We ran r²SCAN on Ca2MgPd2 (space group Immm) and found that its a is 4.314 Å, its lattice parameter b is 5.903 Å, its c is 8.914 Å, its density ρ is 4.642 g/cc, its mean NN distance is 2.839 Å and its min. internuclear distance is 2.664 Å.

We ran r²SCAN on HfZr3 (space group Pmm2) and found that its a is 3.232 Å, its lattice parameter b is 5.127 Å and its c is 5.604 Å.

When Rh-site Pt (next to 1 P) in Rh2Ni2AsP (space group P4mm) (1 in 8) is calculated with r²SCAN, the a is 3.555 Å, the c is 5.981 Å, the average distance from the dopant atom to the nearest neighboring atom is 2.265 Å and the change in average atomic volume is 0.972 %.

We ran r²SCAN on ordered HgS0.25Se0.75 (space group Pmm2) and found that its a is 4.324 Å, its lattice parameter b is 8.660 Å and its c is 6.119 Å.

We ran r2SCAN+D3(BJ) on BiSb2GaTe6 (space group P1) and found that its a is 4.291 Å, its lattice parameter b is 7.256 Å and its c is 10.84 Å.

When Y3SnC (space group Pm-3m) is calculated with r²SCAN, the a is 4.888 Å.

When Si-site Ge (site 5 of 5) in ordered Sn0.5Si2.5N4 (space group Pm) (1 in 10) is calculated with r²SCAN, the a is 7.772 Å, the lattice parameter b is 2.998 Å, the c is 7.899 Å, the average of the 4 shortest interatomic distances from the doping site is 1.869 Å and the change in average atomic volume is 1.562 %.

When O substituting for H in a sheet of LuHCl (1 in 8) is calculated with r²SCAN, the a is 3.650 Å, the out-of-plane distance between the outermost atoms is 6.021 Å, the average of the 4 shortest interatomic distances from the doping site is 2.145 Å and the relative change in area per atom is 1.376 %.

We ran r²SCAN on Ru4NiAl5 (space group P4/mmm) and found that its a is 2.979 Å, its c is 14.64 Å, its density ρ is 7.640 g/cc, its mean NN distance is 2.557 Å and its min. internuclear distance is 2.530 Å.

When Al-site Li in β-Al2TiO5 (space group Cmcm) (1 in 12) is calculated with r²SCAN, the a is 3.628 Å, the lattice parameter b is 9.351 Å, the c is 9.624 Å, the average of the 6 shortest interatomic distances from the doping site is 2.067 Å and the change in average atomic volume is 0.557 %.

We ran r²SCAN on Ag-site Li (next to 8 Ag, 2 In and 2 Sb) in Ag6InSb (space group P4/mmm) (1 in 24) and found that its a is 4.175 Å, its c is 8.623 Å, its average of the 12 shortest interatomic distances from the doping site is 2.968 Å and its change in average atomic volume is -0.411 %.

We ran r²SCAN on Zr-site Hf in Zr2PdAl (space group P4/mmm) (1 in 16) and found that its a is 3.035 Å, its c is 8.049 Å, its average of the 12 shortest interatomic distances from the doping site is 2.962 Å and its change in average atomic volume is -0.156 %.

We ran r2SCAN+rVV10 on O-site P (site 1 of 2) in RuC4O4 (space group Ibam) (1 in 16) and found that its a is 7.098 Å, its lattice parameter b is 14.16 Å, its c is 5.739 Å, its average distance from the dopant atom to the nearest neighboring atom is 1.576 Å and its change in average atomic volume is 5.602 %.

We ran r²SCAN on Nb4Mo3Ru2 (space group P-3m1) and found that its a is 4.499 Å, its c is 8.305 Å, its density ρ is 9.829 g/cc, its mean NN distance is 2.743 Å and its min. internuclear distance is 2.740 Å.

When ordered RuGe0.5Si0.5 (space group Fm-3m) is calculated with r²SCAN, the a is 5.925 Å, the density ρ is 9.669 g/cc, the mean NN distance is 2.566 Å and the min. internuclear distance is 2.566 Å.

When Se-site Cl in LiInSe2 (space group I41/amd) (1 in 16) is calculated with r²SCAN, the a is 5.592 Å, the c is 11.21 Å, the average of the 6 shortest interatomic distances from the doping site is 2.863 Å and the change in average atomic volume is -0.586 %.

When P substituting for Te (3-fold site) in Ru3Te8 (space group R-3) (1 in 24) is calculated with r²SCAN, the a is 9.305 Å, the c is 10.92 Å, the average of the 3 shortest interatomic distances from the doping site is 2.361 Å and the change in average atomic volume is -0.708 %.

When Ir-site Cu (next to 12 Ir) in RuIr3 (space group P-6m2) (1 in 27) is calculated with r²SCAN, the a is 2.722 Å, the c is 8.726 Å, the average of the 12 shortest interatomic distances from the doping site is 2.721 Å and the change in average atomic volume is -0.380 %.

When Cs2K2ZnSb2 (space group R-3m) is calculated with r²SCAN, the a is 6.348 Å and the c is 28.60 Å.

When Pb-site Bi in PbHg3Te4 (space group P-43m) (1 in 4) is calculated with r²SCAN, the a is 6.765 Å, the average of the 4 shortest interatomic distances from the doping site is 3.048 Å and the change in average atomic volume is 0.158 %.

We ran r²SCAN on Ni-site Li in ZrNi2Si2 (space group I4/mmm) (1 in 10) and found that its a is 3.741 Å, its c is 9.736 Å, its average of the 4 shortest interatomic distances from the doping site is 2.313 Å and its change in average atomic volume is 0.505 %.

When SrHfP2 (space group R3m) is calculated with r²SCAN, the a is 3.879 Å and the c is 21.16 Å.

When NbSn2PtS8 (space group P2/m) is calculated with r2SCAN+D3(BJ), the a is 5.752 Å, the lattice parameter b is 7.160 Å, the c is 6.316 Å, the density ρ is 4.992 g/cc, the mean NN distance is 2.453 Å and the conventional unit cell angle β is 90.24 degrees.

When YPdZn4 (space group F-43m) is calculated with r²SCAN, the a is 7.292 Å.

We ran HSE on Ba2In2O5 (space group C2/m) and found that its a is 11.88 Å, its lattice parameter b is 4.311 Å, its c is 6.371 Å, its density ρ is 6.266 g/cc, its mean NN distance is 2.194 Å and its conventional unit cell angle β is 108.3 degrees.

When N-site F (next to 3 Hf, 2 Ti and 1 Zr) in Hf5ZrTi2N4 (space group P1) (1 in 12) is calculated with r²SCAN (remark: doubtful: the cell may not be fully relaxed), the a is 5.283 Å, the lattice parameter b is 6.147 Å and the c is 6.148 Å.

We ran r²SCAN on Zr substituting for Ti in TiRhPdCu (space group Pmmm) (1 in 8) and found that its a is 3.524 Å, its lattice parameter b is 3.848 Å, its c is 4.090 Å, its average of the 12 shortest interatomic distances from the doping site is 2.747 Å and its change in average atomic volume is 1.276 %.

When Si-site Pd in MnP-type PtSi (1 in 16) is calculated with r²SCAN, the a is 5.624 Å, the lattice parameter b is 3.540 Å, the c is 6.062 Å, the average of the 8 shortest interatomic distances from the doping site is 2.676 Å and the change in average atomic volume is 0.076 %.

We ran r²SCAN on ZrNb2Al4 (space group I4/mmm) and found that its a is 6.728 Å, its c is 5.419 Å, its density ρ is 5.212 g/cc, its mean NN distance is 2.688 Å and its average distance from Zr to its 4 nearest neighbors is 2.902 Å.

When Si-site Ga (site 2 of 3) in Ru7Ge2Si5 (space group P4/mmm) (10% Ga) is calculated with r²SCAN, the a is 2.941 Å, the c is 20.69 Å, the average of the 8 shortest interatomic distances from the doping site is 2.569 Å and the change in average atomic volume is 0.367 %.

We ran r²SCAN on Co4GaSe8 (space group I-4m2) and found that its a is 7.104 Å and its c is 10.06 Å.

When K2NiF4-type Rb2NiF4 is calculated with GGA-PBEsol, the a is 4.061 Å and the c is 13.60 Å. Experiment gives it a = 4.087, c = 13.71 Å (tetragonal, X-ray powder diffraction).